DFT results

## cubic ZrIr₇ (Fm3̄m, No. 225), neutral iridium monovacancy (next to 10 Ir and 2 Zr), 32-atom host supercell
r2SCAN+SOC results
density of states within about 0.4 eV of the Fermi energy: 0.743 states/eV per atom

## orthorhombic Pt₅PdZn₂ (Pbam, No. 55), mercury substitutional on zinc, substitution level 1/8
r2SCAN+D3(BJ) results
density of states within about 0.4 eV of the Fermi energy: 0.777 states/eV per atom

## V₂AlC MAX phase, palladium substitutional on aluminum, substitution level 1/8
DFT-LDA results
density of states within about 0.4 eV of the Fermi energy: 0.601 states/eV per atom

## rhombohedral V₂CS (R3̄m, No. 166), selenium substitutional on sulfur, substitution level 1/7
r2SCAN meta-GGA results
density of states within about 0.4 eV of the Fermi energy: 0.664 states/eV per atom

## tetragonal YHfNi (P4/nmm, No. 129), neutral yttrium self-interstitial, 24-atom host supercell
r2SCAN meta-GGA results
density of states within about 0.4 eV of the Fermi energy: 0.706 states/eV per atom

## WTiMo2Te8 (P-6m2), I substituting for Te (site 1 of 4), 1 in 24
BEEF-vdW results
density of states within about 0.4 eV of the Fermi energy: 0.413 states/eV per atom

## tetragonal SrMgZnGe₂ (I4̄m2, No. 119), neutral germanium-on-zinc antisite defect, 25-atom host supercell
HSE06 hybrid DFT results
density of states within about 0.4 eV of the Fermi energy: 0.292 states/eV per atom

## orthorhombic ZrNiB₄ (Cmmm, No. 65)
DFT (PBEsol) results
density of states within about 0.4 eV of the Fermi energy: 0.299 states/eV per atom
Voigt–Reuss–Hill shear modulus: 167.2 GPa
Hill-averaged Young's modulus: 411.6 GPa
ν_VRH: 0.231
longitudinal acoustic velocity (polycrystalline average): 8.827 km/s
aggregate shear-wave velocity V_S: 5.224 km/s

## Ti2PtAl3 (P63/mmc)
HSE06 hybrid DFT results
density of states within about 0.4 eV of the Fermi energy: 0.321 states/eV per atom
spin polarisation of the electronic states near the Fermi level: -9.15 %
maximum local spin moment: 1.229 μ_B

## tetragonal HfNi₂Si₂ (I4/mmm, No. 139), gallium substitutional on nickel, substitution level 1/10
TM results
density of states within about 0.4 eV of the Fermi energy: 0.435 states/eV per atom

## TiMoS2Se2 (P3m1)
MGGAC results
density of states within about 0.4 eV of the Fermi energy: 0.255 states/eV per atom

## tetragonal CaRuC (P4/nmm, No. 129)
HSE06 hybrid DFT results
density of states within about 0.4 eV of the Fermi energy: 0.247 states/eV per atom
Voigt–Reuss–Hill shear modulus: 42.64 GPa
Hill-averaged Young's modulus: 104.6 GPa
c13: 12.81 GPa
c33: 70.54 GPa
c44: 15.79 GPa

## monoclinic Mo₃Co₂PtAl₂ (Pm, No. 6), neutral aluminum monovacancy (12-fold site), 32-atom host supercell
DFT (PBEsol) results
density of states within about 0.4 eV of the Fermi energy: 0.962 states/eV per atom
spin polarisation of the electronic states near the Fermi level: -8.32 %
total spin magnetic moment of the cell: 2.056 μ_B
maximum local spin moment: 0.721 μ_B

## Pt5Se8Te2 (P3m1), neutral Se vacancy (site 8 of 8), 45-atom cell
vdW-DF3-opt1 results
density of states within about 0.4 eV of the Fermi energy: 0.334 states/eV per atom

## cubic MgIrNiGa (F4̄3m, No. 216), calcium substitutional on magnesium, 12.5% Ca doping
HSE06 hybrid DFT results
density of states within about 0.4 eV of the Fermi energy: 0.315 states/eV per atom

## tetragonal MgInAl (I4mm, No. 107), neutral aluminum-on-magnesium antisite defect, 27-atom host supercell
r2SCAN meta-GGA results
density of states within about 0.4 eV of the Fermi energy: 0.432 states/eV per atom